DFT results

BEEF-vdW gives neutral In on the Ti site (InTi) (15-fold site) in Ti3InN [Cmmm] (30-atom supercell, referenced to the pure elements) (remark: doubtful: it includes the strain energy of another functional's geometry) an E_form of 2.65 eV.

Measurements on RbO4I (I41/a) find a = 5.921, c = 13.052 Å (tetragonal H0_4) and a density of 3.918 g/cm³ (tetragonal, given as specific gravity). HSE06 gives RbO4I [I41/a] a unit-cell edge length a of 6.003 Å, a lattice constant c of 13.13 Å, a ρ of 3.878 g/cm³, a mean nearest-neighbour distance of 1.961 Å and a smallest interatomic separation of 1.760 Å.

r²SCAN predicts that Pt at the Ni position (PtNi) (8-fold site) in Ti3Ni4 [R-3] (substitution level 1/16) has an energy of substitution of -0.83 eV.

r²SCAN predicts that substitutional Li (Li(V)) in bcc V (substitution level 1/32) has an average DOS within approximately ±0.4 eV of the Fermi level of 1.520 states/eV per atom.